CsZn2As2 [I4/mmm] by r²SCAN+rVV10 => density 5.49 g/cm³, energy above competing phases 11 meV/atom, cohesive energy 2.50 eV/atom, states at Fermi level 0.27 per eV per atom
monoclinic Bi4V2O11 [Cm] by r²SCAN => density 7.64 g/cm³, energy above competing phases 11 meV/atom, cohesive energy 4.79 eV/atom
cubic KTlSiF6 [F-43m] by r²SCAN => density 4.51 g/cm³, energy above competing phases 7 meV/atom, cohesive energy 4.54 eV/atom
Co3BeGa2 [P-3m1] by GGA-PBE => density 8.20 g/cm³, energy above competing phases 8 meV/atom, cohesive energy 4.27 eV/atom, states at Fermi level 0.33 per eV per atom